## α-germanium nitride, C on the N site (CN) (site 4 of 4), on 1 of 16 sublattice sites
PBE+D3 results
remark: doubtful: it includes the strain energy of another functional's geometry
energy of substitution: 2.72 eV

## auricupride (Cu3Au), (111) facet, 4.3 Å thick layer
DFT (LDA) results
work function φ: 5.30 eV

## In2AlAs3 in I-4m2, (100) surface, 6.4 Å film
DFT (PBE) results
average nearest-neighbor distance ⟨dNN⟩: 2.578 Å
film thickness (nucleus to nucleus): 4.880 Å
separation of the closest pair of atoms: 2.474 Å

## vacancy-ordered double perovskite cesium hexachloroplumbate(IV)
HSE06@PBE results
computed energy gap: 2.52 eV

## pyrite-type silicon diphosphide, neutral Si vacancy defect (VSi), phosphorus-rich, 24 atoms/cell
DFT (r2SCAN) results
remark: doubtful: it includes the strain energy of another functional's geometry
formation energy E_f: 3.06 eV

## MoSnS4 in P-6m2, Hf on the Sn site (HfSn), -2% biaxial strain in the (0001) plane, 1/4 doping
PET-OMat-S (machine-learned potential) results
remark: doubtful: it includes the strain energy of another functional's geometry
energy of substitution: -4.16 eV

## NbZr2CN2 in Imm2, (010) facet, 4.5 Å thick layer
DFT (PBEsol) results
surface energy γ: 1.65 J/m2

## NiPtGe2 in Pmc2_1, (010) facet, 17.9 Å thick layer
DFT (PBE) results
mean density of states in a window of roughly ±0.2 eV centred on EF: 0.452 states/eV per atom

## LiSbSe2 in P2_1/m
DFT (PBE) results
remark: doubtful: the gap is so narrow that the bands may be crossed or inverted
computed lowest direct bandgap: 0.047 eV

## K2PtCl6-type WRb2Cl6
DFT (r2SCAN) results
a: 9.953 Å
observed: a = 10 Å (K2PtCl6 type, X-ray powder diffraction)

## InAuSe2 in R3m, 2D sheet, 1 ML
PBE+D3(BJ) results
cleavage energy: 0.37 J/m2

## TaSbO5 in C2/m, neutral Ta vacancy defect (VTa), 28-site supercell
DFT (LDA) results
remark: doubtful: the moment doesn't fit the electron count, so bands are partly filled on this k-mesh
M_tot per cell: 4.778 μ_B
largest atomic spin magnetic moment: 0.861 μ_B

## KSbSe2 in P2/c, (001) surface, 12.5 Å film
HSE06@PBE results
remark: doubtful: the step to a band edge, which was taken from another method's bands, may not hold here
ionisation energy: 5.28 eV

## SnPbO2 in P2_1/m, 2D sheet, 1 ML
HSE06@PBE results
computed lowest direct bandgap: 3.540 eV

## GeSi2N4 in P21/m, (010) surface, 7.4 Å film
HSE06@PBE results
computed lowest direct bandgap: 2.260 eV

## Ti3CN2 in Immm, (001) facet, 18.2 Å thick layer
DFT (PBE) results
work function φ: 2.96 eV

## TiMo in Pm-3m, (110) facet, 6.6 Å thick layer
DFT (PBEsol) results
mean density of states in a window of roughly ±0.2 eV centred on EF: 1.305 states/eV per atom

## CdZnMg4O6 in Cm
SevenNet-l3i5 (machine-learned potential) results
G_VRH: 39.52 GPa
Young's modulus (Voigt–Reuss–Hill average): 106.0 GPa
max. Γ phonon freq. (computed cell): 555.3 cm^-1
alloy formation enthalpy from the P31m parent compounds Mg5ZnO6 and ZnCd5O6: 4.023 meV/atom
VRH Poisson's ratio: 0.341
polycrystalline longitudinal sound velocity: 6.432 km/s

## K2O6BrCl in R3m
DFT (PBEsol) results
remark: doubtful: two programs disagree under PBEsol
orientationally averaged effective hole mass (harmonic average): 1.978 m_0

## Mn2SSe in R-3m, neutral Se-on-Mn antisite, 28-atom cell
DFT (PBEsol) results
remark: doubtful: the moment doesn't fit the electron count, so bands are partly filled on this k-mesh
M_tot per cell: 1.165 μ_B
largest atomic spin magnetic moment: 3.845 μ_B

## ordered Al0.5Ga0.5N in P3m1
PET-OMat-S (machine-learned potential) results
average volume per atom: 11.2 Å³/atom

## YSc2In2N5 in C2/m
DFT (PBE) results
bulk modulus B: 170 GPa

## NiCo4Fe5 in P4/mmm, (110) facet, 7.9 Å thick layer
EAM (force field) results
surface energy γ: 1.72 J/m2

## MgSc2Ga2 in P4/mbm, (100) surface, 7.2 Å film
DFT (LDA) results
mean density of states in a window of roughly ±0.2 eV centred on EF: 0.975 states/eV per atom

## Pb6SeSTe4 in Cmmm
MACE-MPA-0 (machine-learned potential) results
elastic Debye temperature θD: 164.2 K

## Cd2AgCCl in Pm, Hg on the Ag site (HgAg), on 1 of 6 sublattice sites
vdW-DF2 results
remark: doubtful: it includes the strain energy of another functional's geometry
energy of substitution: 0.21 eV

## Fe2LaCeSi2 in P4mm, Sr on the La site (SrLa), on 1 of 4 sublattice sites
DFT (PBEsol) results
mean density of states in a window of roughly ±0.4 eV centred on EF: 1.375 states/eV per atom

## Ir2MoZrSi2 in Pmn2_1, (100) facet, 5.7 Å thick layer
DFT (PBEsol) results
computed energy gap: 0.00 eV

## GaPd5As in P4/mmm, Cd on the Ga site (CdGa), on 1 of 4 sublattice sites
PET-OMAD-S (machine-learned potential) results
energy of substitution: 0.79 eV

## ZnSiCS in R3m, 2D sheet, 2 layers thick
DFT (LDA) results
mean density of states in a window of roughly ±0.2 eV centred on EF: 0.234 states/eV per atom

## ordered TaAs0.5P0.5, (010)-oriented slab, approximately 8 Å in thickness, {100}-oriented in the parent tetragonal frame, bismuth in place of the outermost arsenic
DFT (LDA) results
mean density of states in a window of roughly ±0.2 eV centred on EF: 0.445 states/eV per atom

## TiTaGe2Si2 in C2, (100) surface, 8.5 Å film
DFT (r2SCAN) results
average nearest-neighbor distance ⟨dNN⟩: 2.531 Å
film thickness (nucleus to nucleus): 6.854 Å
separation of the closest pair of atoms: 2.381 Å